First-principles data

PBE+D3(BJ) run on AlAuCl4 (R-3m) finished: density of states N(E) averaged over approximately EF ± 0.2 eV = 1.009 states/eV per atom